Zn3Cd3S2SeTe3 [Cm] / PET-OMat-S (machine-learned potential) / formation energy from the elements -0.6 eV/atom
NbRu3Ni2Al4 [Amm2], (010) surface, 6.3 Å film / r2SCAN+rVV10 / surface energy per unit area 2.5 J/m²
In3GaN2As2 [Amm2], neutral N-on-As antisite, 32-atom cell / EV93 / DOS near EF (about ±0.4 eV) 0.116 states/eV per atom
ScCoH3 [Cmcm], (100) surface, 6.9 Å film / HSE / electron affinity (EA) 2.9 eV
LaAuZnAs2 [P3m1], (11-20) surface, 6.5 Å film / r²SCAN / electron affinity (EA) 3.5 eV
LuScGe2 [Pm] / GGA-PBEsol / polycrystalline shear wave velocity 2.816 km s⁻¹ / elastic-constant Debye temperature TD 345.0 K
LiLuNiGe [F-43m], neutral V_Lu defect, 32-site supercell, all Δμ = 0 relative to the elemental phases / PET-OMAD-S (machine-learned potential) / energy of formation -0.5 eV
Cu14ZnGe [Amm2], neutral V_Cu defect (site 2 of 7), 48-site supercell, all Δμ = 0 relative to the elemental phases / r2SCAN+D3(BJ)-ATM+SOC (remark: doubtful: it includes the strain energy of another functional's geometry) / energy of formation 1.3 eV